DFT results

r²SCAN+rVV10 gives P<sub>Se</sub> (site 3 of 3) in Zn<sub>4</sub>Mg<sub>4</sub>S<sub>5</sub>Se<sub>3</sub> [P3m1] (on 1 of 9 sublattice sites) a net spin moment of the cell of 1 μB and a largest spin moment on one atom of 0.428 μB.
HSE06 gives Sn<sub>As</sub> in AgRb<sub>5</sub>As<sub>2</sub> [R-3m] (on 1 of 8 sublattice sites) a net spin moment of the cell of 1 μB and a largest spin moment on one atom of 0.252 μB.
HSE12s predicts that a neutral Se vacancy (site 4 of 4) in Mo3VSe8 [Imm2] (24-atom cell) has a net spin moment of the cell of 0.666 μB and a largest spin moment on one atom of 1.704 μB.
HISS gives a neutral S vacancy (next to 1 Cr, 1 Mg and 2 Mn) in Mg2CrMn3S8 [R-3m] (28-atom cell) a net spin moment of the cell of 24 μB and a largest spin moment on one atom of 4.165 μB.
HLE16 predicts that Cl substituting for Se (site 5 of 6) in Ga7AlTe2Se6 [P3m1] (1 in 18) (remark: doubtful) has a net spin moment of the cell of 0.278 μB and a largest spin moment on one atom of 0.033 μB.
r²SCAN+rVV10 gives S<sub>O</sub> (site 1 of 2) in SnMn<sub>2</sub>MgO<sub>6</sub> [R3] (on 1 of 24 sublattice sites) a net spin moment of the cell of 32 μB and a largest spin moment on one atom of 4.246 μB.
r²SCAN gives Pb<sub>Al</sub> in barium monoaluminate [P6<sub>3</sub>22] (25% Pb doping) a net spin moment of the cell of 1 μB and a largest spin moment on one atom of 0.218 μB.
PBEsol predicts that N<sub>i</sub>[0] in Li<sub>3</sub>H<sub>3</sub>N<sub>2</sub> [Pm] (32 atoms/cell) has a net spin moment of the cell of 1 μB and a largest spin moment on one atom of 0.249 μB.
r²SCAN+rVV10 predicts that Sn<sub>In</sub> in Al<sub>2</sub>InNP<sub>2</sub> [Imm2] (on 1 of 5 sublattice sites) (remark: doubtful: the moment doesn't fit the electron count, so bands are partly filled on this k-mesh) has a net spin moment of the cell of 0.778 μB and a largest spin moment on one atom of 0.108 μB.
r²SCAN+rVV10 predicts that Se<sub>Br</sub> in beryllium bromide [Ibam] (12.5% Se doping) has a net spin moment of the cell of 1 μB and a largest spin moment on one atom of 0.509 μB.
r²SCAN+D3(BJ)-ATM predicts that Au<sub>Mg</sub> in ZrMg<sub>2</sub>O<sub>4</sub> [I4<sub>1</sub>/amd] (on 1 of 8 sublattice sites) has a net spin moment of the cell of 1 μB and a largest spin moment on one atom of 0.525 μB.
r²SCAN gives Sb<sub>Mg</sub> in wurtzite-derived Mg<sub>2</sub>PN<sub>3</sub> (on 1 of 16 sublattice sites) a net spin moment of the cell of 1 μB and a largest spin moment on one atom of 0.177 μB.
PBEsol gives a vanadium-for-Mg substitution (6-fold site) in magnesium orthotitanate [P4<sub>1</sub>22] (on 1 of 8 sublattice sites) a net spin moment of the cell of 3 μB and a largest spin moment on one atom of 1.767 μB.
LDA gives Hg<sub>As</sub>[0] in HgK<sub>2</sub>Cs<sub>2</sub>As<sub>2</sub> [R-3m] (28 atoms/cell) (remark: doubtful) a net spin moment of the cell of 0.280 μB and a largest spin moment on one atom of 0.017 μB.
BLYP predicts that Mg substituting for Cu in SrCuTaS4 [P21/m] (1 in 4) has a net spin moment of the cell of 1 μB and a largest spin moment on one atom of 0.527 μB.
r²SCAN predicts that V<sub>Cl</sub>[0] in CsClF<sub>2</sub> [C2/m] (32 atoms/cell) has a net spin moment of the cell of 1 μB and a largest spin moment on one atom of 0.294 μB.